Computed values

compound, symmetry, system, method, remark, result
a-HfO₂ with a surface OH coverage of 6.7 per nm², -, "reaction O-H* + HfCp(NMe2)3 → O-Hf(C5H5)(NMe2)2* + HNMe2 (HfCp(NMe2)3 = (cyclopentadienyl)tris(dimethylamido)hafnium) at a full inhibitor layer of methanethiol (bound by MeSH + OH* → CH3S* + H2O; 3.3 per nm²), less one molecule per cell,, supercell area of 1.19 nm²", r2SCAN+rVV10, not checked against measurements; one patch of a glass that a learned potential made, "transition-state energy relative to the separated reactants -0.90 eV; ETS − EIS, with the adsorbed state as initial state (IS) 0.34 eV; ΔE‡ shift of the TS level by the inhibitor (inhibited − uninhibited, best site on each) 0.83 eV; reaction energy between isolated reactants and isolated products -1.12 eV"
Ta, Im3̄m, "randomly distributed substitutional P on Ta sites, 12.0 for every 100 atomic sites of the perfect crystal", PBEsol, the lattice partly rebuilt itself on relaxing, D_calc 15.9 g/cm3; relative volume difference from the pristine crystal with the same number of sites (uncertain by 0.5 percentage points or more) -2.7 %
rutile TiO2 with 1 Sc for Ti and 1 F for O in 16 formula units, -, "lowest arrangement found, stress-free, space group Cm, the ideal rutile cell's axes a ≤ b, single domain at 0 K and fixed strain", r2SCAN+rVV10 with PBEsol's Born charges and ε∞, "this method missed its lab check; a very soft mode makes the permittivity uncertain along one axis; functionals disagree on how polar it is; the cell is polar, so this may be a frozen ferroelectric's response; undoped rutile TiO2 comes out much too soft", average total (electronic + ionic) dielectric constant 468; static relative permittivity along the a axis 393; static relative permittivity along the b axis 393; static permittivity parallel to the c axis 620
isolated neutral S–Ta atom pair, -, "lowest-energy state found, with respect to the isolated atoms", scalar-relativistic CCSD(T), not checked against measurements, interatomic potential at 0.45 Å 2251.1 eV; interatomic potential at 0.5 Å 1612.3 eV; interatomic potential at 0.6 Å 877.3 eV; interatomic potential at 0.7 Å 516.7 eV; interatomic potential at 0.8 Å 318.5 eV
a parallel bilayer of WS2 in AbA BcB stacking, -, "at +4% biaxial strain, sites lettered from the bottom, anions in capitals", rev-vdW-DF2, not checked against measurements, VBM relative to the vacuum level above -5.375 eV; CBM vs. vacuum (top surface) -4.797 eV
Ni, Fm3̄m, "complex of the vacancy and a substitutional Cu dopant, at the energy minimum of the migration path", PBEsol, a rival form or path lies close; the same calculation in RPBE missed its lab check, "algebraically smallest eigenvalue of Pij, the elastic dipole tensor (positive if the crystal expands) -4.4 eV; intermediate eigenvalue of the elastic dipole tensor (positive for lattice expansion) -4.0 eV; largest principal value of the elastic dipole tensor (positive for lattice expansion) -3.9 eV"
beta-Si₃N₄ (0001) surface bearing 6.0 NH₂ and 6.0 NH per nm², -, "etch step (*N)2(*NH)Si(NH2) + HF(g) + NH3(g) → (*N)2SiF(NH2)···*NH2 + NH3(g) (HF adding across the Si-N back bond (to *NH), with NH3 as the proton's relay), cell area 1.50 nm²", ωB97M-V//r2SCAN+rVV10 with a CCSD(T) cluster correction, r2SCAN+rVV10 missed its lab check on barriers; a lower path may exist, "forward activation barrier starting from the adsorbed reactant 1.68 eV; transition-state energy relative to the separated reactants 0.62 eV; reverse barrier height referenced to an intermediate 0.88 eV; effective activation energy Ea,eff (largest uphill climb from any state to a later one, desorption included) 1.68 eV"
wurtzite Al₀.₆₇Sc₀.₃₃N containing 8.33 at.% lanthanum relative to total cations, -, "(0001) thin film, in-plane biaxial strain +2%, one Al₂₈Sc₁₆La₄N₄₈ quasirandom supercell, homogeneous ferroelectric switching along the path through the planar h-BN-like configuration", HSE06 on r2SCAN+rVV10 geometries, not checked against measurements, polarization switching barrier 192.0 meV per formula unit
"Pbcn TiO₂ (001) slab model (α-PbO₂ prototype, 6 cation layers, no substrate)", -, "indices defined for lattice constants 4.5, 5.5, 4.9 Å, nothing adsorbed", r2SCAN+rVV10, not checked against measurements, surface stress f along the 4.54 Å cell axis (f > 0 for tension) 0.43 N/m; surface stress perpendicular to the 4.54 Å cell edge (tensile positive) 0.50 N/m; magnitude of the surface shear stress along the 4.54 Å cell edge 0.00 N/m
Al3Ir, P63/mmc, -, r2SCAN + SOC, not checked against measurements; the lattice has imaginary phonons at 295 K in one or more functionals, "square of the intraband plasma energy along the a axis 10.0 eV²; cc component of the squared intraband plasma frequency, (ħω_p,cc)² 12.2 eV²"
Sr-site-substituted SrTiO₃ in the perovskite structure (1 Ba per 4 f.u.), -, "(111) film at -2% biaxial strain, space group Pm, pseudocubic axes a ≤ b ≤ c", LDA, not checked against measurements; functionals disagree on how polar it is; for one orientation of the dopants; omits the quantum motion that keeps real SrTiO3 non-polar; includes local shifts around the defects, mean Ti polar displacement ⟨ua⟩ 0.007 Å; polar displacement parallel to b averaged over titanium sites 0.014 Å; site-averaged Ti polar displacement δc 0.014 Å
[Cu(CO₃)(H₂O)₄]⁰(aq), -, "distorted octahedral, doublet, ligand bound by 2 O; ligand, in any protonation state: carbonate", ωB97M-V/SMD//B3LYP-D4 with no outer waters, -, HOMO level -9.392 eV; LUMO eigenvalue (state may have diffuse character) -0.324 eV; solvation energy ΔE_solv in implicit solvent -244.2 kJ/mol; molecular dipole moment 18.10 D